DFT results

Task: estimate the rev-vdW-DF2 result for SiH3CH3* → CH3* + SiH3* on Si-terminated NbSi2(10-12) with 13.7 preadsorbed Si atoms/nm² (1.53 nm² surface supercell) (remark: not checked against measurements; the surface itself rearranges; the layer rearranges into a higher form than its reference, and a lower one may exist; the layer has a lower arrangement that the search missed).
Answer: reaction energy (each species adsorbed separately) -0.90 eV

Task: estimate the rev-vdW-DF2 result for Co(CH2CHCH2)(CO)3* dissociation to Co(CH2CHCH)(CO)3* and H* on the Co/Si-terminated CoSi(100) surface with 14.1 preadsorbed Si atoms per nm² (1.56 nm² surface supercell) (remark: this method missed its lab check on clean surfaces' barriers; the surface itself rearranges).
Answer: activation barrier from the adsorbed reactant 1.07 eV

Task: estimate the PBEsol ΔSCF on r2SCAN+rVV10 geometries result for a Hf atom (bonded to 4 O, and to Ru of the surface) of intact adsorbed Hf(OEt)4 on bare Ru(0001) (coverage 0.63 per nm²) (remark: its lab check passed, but had no case like this; its calibration, in a metal, may not carry over; less sure for a transition metal in a compound).
Answer: core-level Hf 4f7/2 binding energy (from the Fermi level, calibrated to one measured line) 15.01 eV

Q: What does hybrid DFT (HSE06) give for a Ge vacancy near the SiO2/Si0.75Ge0.25(001) interface (Si0.75Ge0.25 strained to Si) (d_int = 2.1 Å in Si0.75Ge0.25 (interface #1), 1NN shell: 1 Ge, 3 Si) (remark: one site in one model; the defect moves or rebonds away from this site; its rebonding leaves an atom further out short of a bond; this method missed its lab check)?
A: The isotropic Si-29 hyperfine coupling of the atom with the most spin (charge state -1) is -506.7 MHz.

Q: What does harmonic transition-state theory on optB88-vdW//rev-vdW-DF2 give for the reaction CH3NCH2CH(CH3)O* → CH3CHCH2NCH3* + O* on Al/Cu-terminated θ-CuAl2(101) (remark: the same calculation in rev-vdW-DF2 missed its lab check on barriers; the surface itself rearranges)?
A: The log10 of the backward rate constant in s⁻¹ (300 °C, per site at unit coverages) is -0.8.

Q: What does HSE06 on r2SCAN geometries give for a Ga atom (bonded to 4 O; 3.69 Å from the defect) at an O vacancy holding two H (charge +2; as one H on metal and a hydroxyl; the missing O was bonded to 2 In and 1 Ga; nearest metals Ga at 1.9 Å, In at 2.7 Å, Ga at 3.0 Å, Ga at 3.2 Å and In at 3.4 Å) in a-In-Ga-O (cation ratio In:Ga = 1:2) (remark: such values missed their lab check; a learned potential made the glass)?
A: The quadrupole coupling C_Q of ⁷¹Ga is -17.1 MHz.

Task: estimate the DFT (r2SCAN) result for La on the Rh site in rhodium silicide (space group #62) (element-rich limits at μ_i = μ_i(pure element) or where a vacancy formation energy reaches zero, other compounds neglected) (remark: not checked against measurements).
Answer: solution energy (Rh-rich, La from bulk La) 3.46 eV and solution energy (Si-rich, La from bulk La) 1.76 eV

Q: What does hybrid DFT (HSE06) give for vanadium on Mo's site beside O on Te's site in free-standing monolayer 2H-MoTe2 (remark: may be a broken-symmetry spin state; such sites, shapes and spins missed their lab check)?
A: The net spin moment (charge +1) is 2 μB, the net spin moment (charge -1) is 0.0 μB and the net spin moment (charge -2) is 1 μB.

Q: What does PW6B95-D3(BJ)//ωB97X-D3(BJ) give for the gas-phase ligand exchange CoCl2 + SiH2I2 → CoClI + SiH2ClI (remark: not checked against measurements)?
A: The activation enthalpy at 298 K (from separated reactants, quartet path) is -7.3 kJ/mol.

Task: estimate the rev-vdW-DF2 result for Ti_5 on clean GaN(10-10) (putative global minimum, unreacted with the surface) (remark: the same calculation in r2SCAN+rVV10 missed its lab check; rests on an intact structure that is metastable against reacting with the surface).
Answer: energy per atom relative to the bulk metal 0.61 eV and binding energy per atom against free atoms (positive if bound) 4.78 eV

Task: estimate the DFT-LDA result for perovskite SrTiO3 with 4 Sr replaced by Ba in a supercell of 8 formula units (one quasi-random cell, (110) film clamped to the lattice of SrRuO3, space group Ama2, pseudocubic axes a ≤ b, single domain at 0 K and fixed strain) (remark: the same calculation in r2SCAN+rVV10 missed its lab check; functionals disagree over twofold along one direction; functionals give different space groups; for one orientation of the dopants; the cell is polar, so this may be a frozen ferroelectric's response; omits the quantum motion that keeps real SrTiO3 non-polar).
Answer: lowest principal static permittivity 149, middle principal static permittivity 182 and highest principal static permittivity 288

Q: What does DD-r2SCAN give for the vacancy–Cu complex (v_{Zn}–Cu_{Zn}) in wurtzite zinc oxide (M_tot = 3 μ_B at q = 0, M_tot = 2 μ_B at q = -1) (remark: a lower electronic state was found; such values missed their lab check)?
A: The emission width at 0 K (electron capture at charge 0) is 0.46 eV.